Calculated properties

[r2SCAN+D4] (11-20) B4 magnesia surface, film thickness 13.2 Å: γ_surf = 1.63 J/m2; vs measured: MgO (Fm-3m): surface energy 1.2 J/m² (experimental)
[PBEsol] MgScSe2I (space group I-4m2): calculated smallest direct gap = 1.765 eV
[PBEsol] YScTaNbO8 (space group P2): bulk modulus K = 112 GPa
[PBEsol] (010) monoclinic ordered Zr0.5Ti0.5O2 surface (space group P2_1/m, #11), film thickness 7.2 Å: EA = 3.83 eV
[PBEsol] (0001) trigonal Pt2Ga3 surface (space group P-3m1, #164), film thickness 15.8 Å: average distance from each atom to its closest neighbor = 2.554 Å, film thickness t from the outermost nuclear positions = 14.06 Å, shortest nearest-neighbor distance = 2.491 Å
[SCAN] hexagonal RbAu4In6 (space group P-6m2, #187), neutral antisite Au on the In sublattice (4-fold site), 33-atom supercell (remark: doubtful): density of states N(E) averaged over approximately EF ± 0.4 eV = 0.312 states/eV per atom
[PBEsol] TaSn2S5Se, freestanding sheet: work function = 5.72 eV
[PBE] B82-Zr2Al (space group P63/mmc), neutral Zr vacancy (11-fold site), 36-atom cell: density of states N(E) averaged over approximately EF ± 0.4 eV = 0.967 states/eV per atom
[PBE] (11-20) rhombohedral ordered CdS0.2Se0.4Te0.4 surface (space group R3m, #160), film thickness 6.7 Å: E_vac − E_VBM = 5.52 eV
[PBEsol] trigonal ordered Hg0.5Zn0.5Te (space group P3m1, #156): cell volume per atom = 31.2 Å³ per atom
[PBE] (110) zincblende boron monophosphide surface, film thickness 16.0 Å: EA = 5.10 eV
[r2SCAN+rVV10] monoclinic NbOI2 (niobium oxydiiodide) (space group C2, #5), freestanding sheet, 3-layer stack: EA = 4.41 eV
[PBEsol] Ba2CaB2O6 (space group C2/m), (100) surface, 12.6 Å film: EA = 0.98 eV
[HSE06@PBE] 3C-SiC (space group F-43m), (110) surface, 4.6 Å film, hydrogen-capped: calculated VBM–CBM gap = 3.70 eV; vs measured: bulk SiC (3C, F-43m): band gap 2.39 eV (298 K)
[LDA] Al6PAs2Sb3 (space group Pm): cell volume per atom = 24.8 Å³ per atom
[vdW-DF-cx] trigonal ordered Si0.5Ge0.375Sn0.125 (space group P3m1, #156), neutral vacancy on the Si sublattice (next to 4 Si), 32-atom supercell: density of states N(E) averaged over approximately EF ± 0.4 eV = 0.150 states/eV per atom
[r2SCAN] CdI2 (cadmium(II) iodide), Al on the Cd site in a sheet, with 25% aluminum and +2.25% equibiaxial strain in the sheet plane (remark: doubtful): net spin magnetic moment per cell = 1 μB
[PBEsol] trigonal CaAl2Si2 (space group P-3m1, #164): density of states N(E) averaged over approximately EF ± 0.2 eV = 0.144 states/eV per atom
[PBEsol] rhombohedral Ba2Hf7O16 (space group R-3, #148), neutral vacancy on the O sublattice (site 3 of 4), 25-atom supercell, referenced to the pure elements (remark: doubtful): formation energy E_f = 6.40 eV
[HSE06] monoclinic ordered In0.5Ga0.375Al0.125N (space group Cm, #8), neutral vacancy on the N sublattice (site 2 of 8), 32-atom supercell (remark: doubtful: the step to a band edge, which was taken from another method's bands, may not hold here): calculated energy gap between occupied and unoccupied states = 0.000 eV
[HSE06@PBE] Ge3N4, (0001) film, about 8 Å thick, with As for the outermost N: EA = 4.34 eV
[AM05] W (space group Im-3m): density of states N(E) averaged over approximately EF ± 0.4 eV = 0.476 states/eV per atom
[PBEsol] TiHfCN (space group R3m), (11-20) surface, 6.3 Å film: work function = 3.50 eV
[PBE] tetragonal MnCoNi6 (space group P4/mmm, #123): density of states N(E) averaged over approximately EF ± 0.4 eV = 1.170 states/eV per atom, DOS spin polarization near EF = -50.54 %, largest on-site spin moment = 3.296 μB